Ca5Pd4Ag [P4/mmm], (101) surface, 6.9 Å film
functional: HISS
computed electronic band gap: 0.00 eV

CoAg₂Al₂ [I4mm, #107]
functional: r²SCAN+rVV10
net magnetization: 0.21 μ_B/atom

Zr2TiGe2 [P4/mbm], (100) surface, 10.4 Å film
functional: r2SCAN
work function φ: 3.51 eV

Co₃PdNi₃(100) surface [I4mm, #107], 3.8 Å thick
functional: WC
remark: doubtful: it includes the strain energy of another functional's geometry
γ_surf: 2.78 J/m2

IrPt₂S₆ [C2/m, #12]
functional: r²SCAN+D3(BJ)
average DOS within approximately ±0.2 eV of the Fermi level: 0.412 states/eV per atom

Sc2HfIr3 [P4/mmm], (110) surface, 8.8 Å film
functional: vdW-DF-cx
work function φ: 3.77 eV

MgGeAs₂ [I-42d, #122]
functional: TM
computed max. energy gap near EF: 1.052 eV
computed E_LUMO − E_HOMO: 1.052 eV

Ca₅MgSe₆ [P-62m, #189]
functional: MS1
V/N: 31.4 Å3/atom

Zr₂Pt₂GaBi(110) surface [I-42d, #122], 11.2 Å thick
functional: HSEsol+SOC
remark: doubtful: it includes the strain energy of another functional's geometry
γ_surf: 1.85 J/m2

Heusler FeCo₂Ga, niobium at the gallium position (NbGa), substitution level 1/8
functional: r2SCAN
average DOS within approximately ±0.4 eV of the Fermi level: 0.360 states/eV per atom
spin polarisation of the electronic states near the Fermi level: 2.66 %
net spin magnetic moment per cell: 42.07 μB
largest on-site spin moment: 3.028 μB

TiMnTe4 [P-3m1], P substituting for Te (next to 3 Ti), 1 in 16
functional: HSE06
average DOS within approximately ±0.4 eV of the Fermi level: 0.281 states/eV per atom
spin polarisation of the electronic states near the Fermi level: 51.60 %
net spin magnetic moment per cell: 11.72 μB
largest on-site spin moment: 4.019 μB

GaAlN₂ [P4/nmm, #129], neutral aluminum antisite on the gallium site (AlGa), 32-atom supercell, referenced to the pure elements
functional: r²SCAN+D3(BJ)-ATM
ΔEf: -2.54 eV

Zr₅Ru(100) surface [C2/m, #12], 5.1 Å thick
functional: TM
remark: doubtful: it includes the strain energy of another functional's geometry
γ_surf: 1.84 J/m2

Y₄LuP₅ [I4/m, #87]
functional: HSE06
computed electronic band gap: 0.00 eV

Hf5TiC2N4 [C2/m]
functional: PBEsol
heat of formation: -1.69 eV atom⁻¹

Ti₅AlSb₂ [I4/mcm, #140]
functional: HSE06
average DOS within approximately ±0.4 eV of the Fermi level: 0.557 states/eV per atom

alpha-V₂O₅, tantalum at the vanadium position (Ta_{V}), substitution level 1/8
functional: HSE06
remark: doubtful: it relaxed to a cell whose proportions differ from the given one's by over 8%
substitution energy E_sub: -1.28 eV

Ti₆SnSb₂(10-10) surface [P-62m, #189], 12.4 Å thick
functional: r2SCAN
γ_surf: 1.63 J/m2

rh-In₂O₃, gold at the indium position (AuIn), substitution level 1/12
functional: SCAN
net spin magnetic moment per cell: 2 μB
largest on-site spin moment: 0.907 μB

SrCu₂As₂(100) surface [P4/nmm, #129], 6.4 Å thick
functional: HSE06
work function φ: 4.25 eV

AgBC₄N₄ [P-43m, #215], selenium at the nitrogen position (SeN), substitution level 1/16
functional: PBEsol
substitution energy E_sub: 3.02 eV

K₃Ir₂O₆ [R-3, #148], barium at the potassium position (BaK), substitution level 1/12
functional: r²SCAN+D3(BJ)-ATM
net spin magnetic moment per cell: 1 μB
largest on-site spin moment: 0.630 μB

Ru2RhAl3 [P4/mmm], neutral Ru vacancy, 24-atom cell
functional: r2SCAN
average DOS within approximately ±0.4 eV of the Fermi level: 0.472 states/eV per atom

Cs2RhF4Cl2 [I4/mmm], (100) surface, 3.5 Å film
functional: HSE03
computed electronic band gap: 1.96 eV